1. HfTa5C6 (space group #12), neutral V_C (site 1 of 2), 36-site supercell, all Δμ = 0 relative to the elemental phases: PBEsol (remark: doubtful) formation energy E_f 0.69 eV